Relaxed structures from a DFT study of an ordered monolayer of the phosphonic acid C11H25O3P (R-PO(OH)2 → RPO3H* + ½ H2, R = undecyl) on bare Ni(111)

They can include metastable forms, forms that only their symmetry keeps from distorting, and reference structures, such as a clean host or a free molecule. Many lattices were held, and may come from another functional. Learned potentials proposed many of the starting structures, and made any amorphous part.

A slab (11 C, 24 H, 16 Ni, 3 O and 1 P atoms, net moment 10.3 μB), relaxed in rev-vdW-DF2 with the first 8 atoms held:
55
Lattice="-4.9006 0 0 0 -4.244 0 0 0 42" pbc="T T F"
Ni -2.45 -2.829 1
Ni 0 -2.829 1
Ni -3.675 -0.707 1
Ni -1.225 -0.707 1
Ni -3.675 -3.537 3.001
Ni -1.225 -3.537 3.001
Ni -2.45 -1.415 3.001
Ni 0 -1.415 3.001
Ni -3.686 -2.123 5.026
Ni -1.213 -2.135 5.011
Ni -2.449 -0.006 4.997
Ni -4.883 -4.241 5.053
Ni -2.459 -2.836 6.958
Ni -1.23 -0.709 6.96
Ni -0.039 -2.84 7.138
Ni -3.664 -0.707 7.066
O -3.181 -0.98 8.927
O -0.117 -2.765 9.138
H -0.331 -4.022 9.946
P -4.177 -1.68 9.868
O -0.271 -0.638 10.518
H -2.784 -3.316 10.857
C -3.246 -2.387 11.24
H -2.414 -1.68 11.419
H -4.886 -3.319 12.321
C -4.042 -2.639 12.525
H -4.48 -1.687 12.878
H -2.695 -4.172 13.258
C -3.169 -3.241 13.628
H -2.335 -2.549 13.861
H -4.785 0 14.66
C -3.96 -3.543 14.9
H -4.449 -2.615 15.256
H -2.605 -0.805 15.666
C -3.11 -4.131 16.026
H -2.299 -3.421 16.284
H -4.728 -0.927 17.022
C -3.921 -0.213 17.281
H -4.434 -3.54 17.634
H -2.554 -1.7 18.063
C -3.079 -0.79 18.418
H -2.281 -0.069 18.687
H -4.687 -1.86 19.399
C -3.896 -1.131 19.665
H -4.428 -0.224 20.013
H -2.509 -2.593 20.457
C -3.051 -1.692 20.808
H -2.266 -0.957 21.078
H -4.638 -2.788 21.785
C -3.862 -2.047 22.055
H -4.409 -1.15 22.402
H -2.445 -3.494 22.867
C -2.996 -2.594 23.189
H -2.25 -1.848 23.511
H -3.599 -2.867 24.069

A slab (11 C, 24 H, 16 Ni, 3 O and 1 P atoms, net moment 10.7 μB), relaxed in rev-vdW-DF2 with the first 8 atoms held:
55
Lattice="-2.4503 4.244 0 -4.9006 0 0 0 0 42" pbc="T T F"
Ni -4.901 1.415 1
Ni -2.45 1.415 1
Ni -6.126 3.537 1
Ni -3.675 3.537 1
Ni -3.675 0.707 3.001
Ni -1.225 0.707 3.001
Ni -4.901 2.829 3.001
Ni -2.45 2.829 3.001
Ni -4.904 0.019 5.017
Ni -2.448 0.001 4.995
Ni -3.671 2.118 5.047
Ni -1.226 2.114 5.041
Ni -6.137 3.541 6.946
Ni -3.661 3.54 6.984
Ni -4.894 1.449 7.142
Ni -2.431 1.395 7.077
O -2.38 0.792 8.946
O -4.777 1.686 9.162
H -5.965 2.814 9.642
P -3.681 0.789 9.753
O -6.654 3.524 9.858
H -2.965 2.317 11.408
H -1.469 0.213 11.477
C -3.348 1.285 11.457
H -4.308 1.306 12.002
C -2.343 0.35 12.141
H -5.246 3.593 12.258
H -1.388 1.846 13.383
C -1.878 0.86 13.506
H -2.503 3.944 13.546
H -2.756 1.042 14.156
C -3.371 4.141 14.205
H -3.872 3.161 14.335
H -4.826 1.374 15.436
C -0.425 0.394 15.563
H -5.948 3.482 15.591
H -1.292 0.584 16.225
C -6.818 3.668 16.25
H -2.416 2.686 16.369
H -3.377 0.889 17.499
H -4.499 2.998 17.646
C -6.328 4.152 17.615
H -4.748 0.092 18.272
C -5.375 3.174 18.299
H -5.875 2.19 18.397
H -1.942 0.37 19.586
H -3.077 2.476 19.706
C -4.9 3.634 19.677
H -5.776 3.808 20.33
H -4.465 1.658 20.422
C -3.959 2.639 20.352
C -3.508 3.081 21.743
H -2.984 4.052 21.702
H -2.821 2.349 22.199
H -4.37 3.201 22.42

A slab (11 C, 24 H, 16 Ni, 3 O and 1 P atoms, net moment 10.7 μB), relaxed in rev-vdW-DF2 with the first 8 atoms held:
55
Lattice="-2.4503 4.244 0 -4.9006 0 0 0 0 42" pbc="T T F"
Ni -4.901 1.415 1
Ni -2.45 1.415 1
Ni -6.126 3.537 1
Ni -3.675 3.537 1
Ni -3.675 0.707 3.001
Ni -1.225 0.707 3.001
Ni -4.901 2.829 3.001
Ni -2.45 2.829 3.001
Ni -6.132 2.135 5.016
Ni -3.675 2.118 4.994
Ni -4.898 4.236 5.046
Ni -2.453 4.231 5.037
Ni -4.913 1.405 6.942
Ni -2.439 1.407 6.983
Ni -3.658 3.507 7.071
Ni -6.119 3.556 7.129
O -3.604 2.889 8.938
O -6.005 3.778 9.14
H -4.736 0.661 9.622
P -4.91 2.882 9.736
O -5.426 1.37 9.84
H -1.766 0.171 11.395
C -4.599 3.383 11.439
H -2.709 2.328 11.509
H -5.568 3.403 11.969
C -3.606 2.454 12.145
H -4.052 1.447 12.244
H -2.707 3.957 13.416
C -3.193 2.967 13.524
H -1.354 1.832 13.635
H -4.096 3.142 14.141
C -2.251 2.017 14.259
H -2.741 1.03 14.373
H -6.222 3.513 15.515
C -1.816 2.527 15.63
H -4.878 1.392 15.736
H -2.711 2.713 16.255
C -5.775 1.573 16.36
H -1.367 0.586 16.469
H -4.849 3.062 17.628
C -5.343 2.076 17.736
H -3.502 0.945 17.848
H -1.34 2.258 18.358
C -4.406 1.117 18.465
H -4.896 0.128 18.558
H -3.496 2.594 19.761
C -3.988 1.606 19.851
H -2.145 0.485 19.967
H -4.891 1.775 20.468
C -3.054 0.641 20.578
H -5.992 3.896 20.649
H -2.157 2.102 21.93
C -2.664 1.123 21.974
H -1.983 0.415 22.474
H -3.554 1.241 22.614

A slab (11 C, 24 H, 20 Ni, 3 O and 1 P atoms, net moment 12.9 μB), relaxed in rev-vdW-DF2 with the first 10 atoms held:
59
Lattice="-6.1257 2.122 0 0 -4.244 0 0 0 42" pbc="T T F"
Ni -2.45 -2.829 1
Ni 0 -2.829 1
Ni -3.675 -0.707 1
Ni -1.225 -0.707 1
Ni -4.901 1.415 1
Ni -1.225 -3.537 3.001
Ni -4.901 -1.415 3.001
Ni -2.45 -1.415 3.001
Ni 0 -1.415 3.001
Ni -3.675 0.707 3.001
Ni -1.23 -2.124 5.012
Ni -4.888 -0.011 5.025
Ni -2.464 0.003 5.043
Ni -6.124 2.117 4.994
Ni -3.657 -2.114 5.061
Ni -6.123 -0.71 6.988
Ni -1.208 -0.71 6.978
Ni -4.923 1.41 6.979
Ni -2.432 -2.826 7.09
Ni -3.709 -0.716 7.154
O -1.962 -3.084 8.968
O -3.79 -0.645 9.15
P -2.958 0.438 9.892
H -4.021 -1.916 10.002
O -3.955 -2.776 10.564
H -1.476 -1.159 10.713
C -2.033 -0.349 11.218
H -0.426 -3.14 11.257
H -2.754 -0.832 11.901
C -1.061 -3.685 11.98
H -5.741 1.127 12.317
H -1.624 -2.925 12.552
C -0.16 -0.249 12.918
H -4.73 -0.876 12.957
H -0.781 -0.814 13.64
C -5.274 -1.515 13.678
H -3.71 1.247 13.781
H -5.804 -0.818 14.357
C -4.267 -2.342 14.478
H -2.742 -0.814 14.604
H -4.808 1.221 15.162
C -3.281 -1.499 15.286
H -1.722 -2.996 15.383
H -3.84 -0.846 15.983
C -2.271 -2.33 16.077
H -0.705 -0.843 16.175
H -2.813 -3.001 16.77
C -1.272 -1.489 16.872
H -5.878 -0.898 17.042
H -1.821 -0.8 17.539
C -0.293 -2.317 17.704
H -4.865 1.3 17.757
H -0.859 -2.948 18.416
C -5.408 0.656 18.473
H -3.834 -0.849 18.648
H -5.952 1.347 19.142
C -4.402 -0.155 19.289
H -3.678 0.502 19.798
H -4.906 -0.758 20.062

A slab (11 C, 24 H, 20 Ni, 3 O and 1 P atoms, net moment 12.9 μB), relaxed in rev-vdW-DF2 with the first 10 atoms held:
59
Lattice="-6.1257 2.122 0 0 -4.244 0 0 0 42" pbc="T T F"
Ni -2.45 -2.829 1
Ni 0 -2.829 1
Ni -3.675 -0.707 1
Ni -1.225 -0.707 1
Ni -4.901 1.415 1
Ni -1.225 -3.537 3.001
Ni -4.901 -1.415 3.001
Ni -2.45 -1.415 3.001
Ni 0 -1.415 3.001
Ni -3.675 0.707 3.001
Ni -3.66 -2.123 5.04
Ni -1.225 -2.104 5.025
Ni -4.89 -0.017 5.03
Ni -2.458 -0.002 5.024
Ni 0 -0.001 4.997
Ni -2.471 -2.832 7.021
Ni -6.113 -0.69 6.986
Ni -1.216 -0.698 7.028
Ni -4.921 1.401 6.971
Ni -3.723 -0.747 7.118
O -1.618 -3.598 8.682
O -3.549 -0.965 9.157
P -2.555 0.048 9.774
H -3.55 -2.23 9.919
H -0.969 -1.528 10.439
O -3.357 -3.068 10.509
H -6.014 -1.417 10.939
C -1.507 -0.74 10.997
C -0.508 -4.056 11.696
H -2.152 -1.251 11.732
H -5.194 0.752 12.047
H -1.049 -3.276 12.26
H -4.17 -1.229 12.629
C -5.725 1.518 12.635
C -4.702 -1.86 13.365
H -0.217 -1.147 13.376
H -3.132 0.91 13.46
H -5.222 -1.155 14.042
C -3.686 -2.678 14.159
H -2.173 -1.137 14.273
H -4.22 0.884 14.848
H -1.131 -3.315 15.036
C -2.7 -1.829 14.957
C -1.678 -2.654 15.736
H -3.258 -1.18 15.659
H -0.12 -1.157 15.825
H -2.21 -3.331 16.43
C -0.678 -1.809 16.524
H -5.28 -1.214 16.68
H -1.227 -1.124 17.196
C -5.816 -0.512 17.347
H -4.262 0.982 17.389
H -0.251 -3.268 18.062
C -4.803 0.341 18.109
H -3.229 -1.163 18.286
H -5.346 1.034 18.777
C -3.797 -0.468 18.926
H -3.072 0.19 19.434
H -4.301 -1.07 19.699

A slab (11 C, 24 H, 20 Ni, 3 O and 1 P atoms, net moment 12.9 μB), relaxed in rev-vdW-DF2 with the first 10 atoms held:
59
Lattice="-6.1257 2.122 0 0 -4.244 0 0 0 42" pbc="T T F"
Ni -2.45 -2.829 1
Ni 0 -2.829 1
Ni -3.675 -0.707 1
Ni -1.225 -0.707 1
Ni -4.901 1.415 1
Ni -1.225 -3.537 3.001
Ni -4.901 -1.415 3.001
Ni -2.45 -1.415 3.001
Ni 0 -1.415 3.001
Ni -3.675 0.707 3.001
Ni -3.676 -2.128 5.004
Ni -1.245 -2.113 5.045
Ni -4.904 -0.005 4.992
Ni -0.018 -0.008 5.022
Ni -2.44 0.006 5.058
Ni -6.121 -0.707 6.972
Ni -3.712 -0.714 6.977
Ni -4.918 1.408 6.982
Ni -2.488 -2.834 7.087
Ni -1.207 -0.697 7.147
O -2.925 -2.576 8.976
O -1.104 -0.764 9.14
P -1.925 -1.848 9.89
H -0.856 -3.733 9.994
O -0.915 -2.873 10.552
H -3.403 -0.253 10.719
C -2.84 -1.06 11.223
H -4.442 -2.517 11.281
H -2.115 -0.572 11.899
C -3.802 -1.968 11.997
H -5.247 -0.414 12.343
H -3.233 -2.725 12.566
C -4.695 -1.159 12.941
H -0.128 -0.531 13.001
C -5.698 -2.014 13.714
H -4.067 -0.592 13.655
H -1.131 -2.649 13.84
H -5.16 1.534 14.386
C -0.567 -3.308 14.528
H -2.091 -0.592 14.667
H -0.015 -2.631 15.208
C -1.547 0.094 15.344
H -3.107 -2.656 15.448
H -0.982 -0.559 16.037
C -2.552 -3.319 16.14
H -4.116 -0.563 16.248
H -2.007 -2.644 16.827
C -3.546 0.086 16.941
H -5.062 1.621 17.113
H -2.994 -0.601 17.609
H -6.086 -0.568 17.826
C -4.522 0.917 17.775
H -3.954 -2.698 18.486
C -5.535 0.069 18.544
H -0.972 -0.538 18.733
H -4.994 -0.629 19.207
C -0.406 -1.24 19.368
H -1.134 -1.894 19.875
H -6.021 1.477 20.142

A slab (11 C, 24 H, 24 Ni, 3 O and 1 P atoms, net moment 15 μB), relaxed in rev-vdW-DF2 with the first 12 atoms held:
63
Lattice="-7.3508 0 0 0 -4.244 0 0 0 42" pbc="T T F"
Ni -4.901 -2.829 1
Ni -2.45 -2.829 1
Ni 0 -2.829 1
Ni -6.126 -0.707 1
Ni -3.675 -0.707 1
Ni -1.225 -0.707 1
Ni -6.126 -3.537 3.001
Ni -3.675 -3.537 3.001
Ni -1.225 -3.537 3.001
Ni -4.901 -1.415 3.001
Ni -2.45 -1.415 3.001
Ni 0 -1.415 3.001
Ni -4.915 -4.234 5.049
Ni -2.452 -4.238 5.001
Ni -3.686 -2.119 5.024
Ni -1.222 -2.117 5
Ni -7.338 -0.002 5.02
Ni -6.108 -2.111 5.063
Ni -2.43 -2.819 7.001
Ni -0.032 -2.823 6.978
Ni -3.65 -0.696 6.987
Ni -1.245 -0.701 6.998
Ni -4.871 -2.813 7.115
Ni -6.164 -0.702 7.123
O -4.563 -3.014 9.034
O -6.306 -0.638 9.091
H -6.722 -1.842 9.843
P -5.637 -3.721 9.873
O -6.789 -2.747 10.341
H -3.475 -1.533 10.628
H -2.811 -4.155 10.851
C -3.486 -0.66 11.304
C -4.902 -0.078 11.407
H -5.606 -0.814 11.837
H -4.904 -3.454 12.091
H -1.494 -2.498 12.055
H -0.864 -0.867 12.278
C -1.559 -1.612 12.714
C -2.978 -1.049 12.695
H -3.669 -1.792 13.141
H -3.027 -0.163 13.359
H -7.012 -3.486 13.548
H -6.327 -1.869 13.746
C -1.101 -1.982 14.127
C -7.05 -2.584 14.188
H -1.822 -2.701 14.564
H -1.143 -1.084 14.774
H -5.128 -0.171 14.985
H -4.478 -2.783 15.176
C -5.173 -3.517 15.632
C -6.59 -2.944 15.602
H -7.295 -3.675 16.046
H -6.639 -2.044 16.246
H -3.191 -1.059 16.339
H -2.567 -3.665 16.55
C -4.662 -3.879 17.026
C -3.232 -0.178 17.007
H -5.336 -0.385 17.484
H -4.71 -2.987 17.68
H -1.674 -0.962 18.326
C -2.697 -0.555 18.387
H -3.332 -1.319 18.865
H -2.67 -3.924 19.056

A slab (11 C, 24 H, 24 Ni, 3 O and 1 P atoms, net moment 15.6 μB), relaxed in rev-vdW-DF2 with the first 12 atoms held:
63
Lattice="-1.2251 6.366 0 -4.9006 0 0 0 0 42" pbc="T T F"
Ni -4.901 1.415 1
Ni -2.45 1.415 1
Ni -3.675 3.537 1
Ni -1.225 3.537 1
Ni -4.901 5.659 1
Ni -2.45 5.659 1
Ni -3.675 0.707 3.001
Ni -1.225 0.707 3.001
Ni -4.901 2.829 3.001
Ni -2.45 2.829 3.001
Ni -3.675 4.951 3.001
Ni -1.225 4.951 3.001
Ni -3.677 2.121 4.998
Ni -1.224 2.127 5.028
Ni -2.451 4.233 5.01
Ni -6.112 6.356 5.024
Ni -3.684 6.352 5.022
Ni -4.916 4.245 5.059
Ni -4.9 1.408 6.994
Ni -2.455 1.401 6.984
Ni -3.686 3.515 6.984
Ni -2.442 5.665 6.955
Ni -1.256 3.507 7.114
Ni -4.878 5.669 7.158
O -1.581 3.597 9.029
O -4.738 5.523 9.134
H -3.111 5.664 9.731
P -1.029 4.798 9.811
O -2.192 5.852 10.102
H -3.757 2.995 10.525
H -5.179 2.091 11.057
C -4.517 2.933 11.328
C -5.336 4.229 11.409
H -4.732 5.048 11.834
H -2.546 1.107 11.875
H -1.308 4.093 12.069
C -3.825 2.67 12.665
H -3.975 0.529 12.753
C -3.176 1.294 12.767
H -3.068 3.455 12.842
H -2.43 5.811 13.316
H -4.558 2.783 13.488
C -2.335 1.138 14.032
H -1.504 1.867 14.007
C -2.996 6.1 14.224
H -3.832 5.378 14.308
H -1.015 4.236 14.75
H -2.944 1.411 14.917
H -4.916 0.307 15.35
C -2.092 5.973 15.448
C -1.565 4.556 15.658
H -2.418 3.858 15.754
H -4.517 2.663 16.136
H -2.648 6.297 16.351
H -4.685 5.093 16.77
C -5.549 4.407 16.871
H -1.015 2.298 17.147
C -5.047 2.976 17.056
H -1.188 4.732 17.783
H -3.243 3.454 18.188
C -4.128 2.799 18.263
H -3.771 1.76 18.351
H -4.65 3.055 19.199

A slab (11 C, 24 H, 24 Ni, 3 O and 1 P atoms, net moment 15.7 μB), relaxed in rev-vdW-DF2 with the first 12 atoms held:
63
Lattice="-1.2251 6.366 0 -4.9006 0 0 0 0 42" pbc="T T F"
Ni -4.901 1.415 1
Ni -2.45 1.415 1
Ni -3.675 3.537 1
Ni -1.225 3.537 1
Ni -4.901 5.659 1
Ni -2.45 5.659 1
Ni -3.675 0.707 3.001
Ni -1.225 0.707 3.001
Ni -4.901 2.829 3.001
Ni -2.45 2.829 3.001
Ni -3.675 4.951 3.001
Ni -1.225 4.951 3.001
Ni -3.689 2.108 5.013
Ni -1.22 2.11 5.01
Ni -2.452 4.246 5.004
Ni -4.904 4.257 5.017
Ni -3.677 6.348 5.035
Ni -4.898 0 5.066
Ni -2.459 1.423 6.962
Ni -3.672 3.52 6.968
Ni -1.233 3.525 6.968
Ni -4.915 1.451 7.122
Ni -4.887 5.636 7.114
Ni -2.451 5.621 7.056
O -5.08 1.509 9.115
O -2.412 5.486 9.231
O -4.869 5.721 9.234
H -3.414 5.708 9.404
P -4.904 0.108 9.689
C -0.131 0.224 11.486
H -1.069 0.788 11.65
H -4.429 4.344 11.601
H -2.007 4.534 11.745
H -4.215 0.884 11.83
C -1.374 5.27 12.27
C -4.902 4.66 12.55
H -3.127 2.529 12.99
H -4.244 5.433 12.994
H -0.756 2.7 13.055
H -1.869 5.46 13.241
C -5.007 3.471 13.508
C -3.674 2.843 13.902
H -1.937 0.707 14.401
H -4.454 0.874 14.353
H -3.034 3.606 14.385
H -5.531 3.796 14.429
C -3.833 1.648 14.843
C -2.512 1.029 15.292
H -4.407 1.963 15.737
H -4.535 5.435 15.731
H -1.893 1.801 15.786
H -2.001 5.302 15.818
C -3.92 6.205 16.234
C -2.61 5.575 16.701
H -3.401 3.591 17.008
H -3.28 0.162 17.118
H -0.871 3.428 17.179
H -2.016 6.326 17.257
C -2.813 4.335 17.574
C -1.503 3.703 18.039
H -3.427 4.602 18.452
H -1.677 2.792 18.633
H -0.922 4.404 18.66
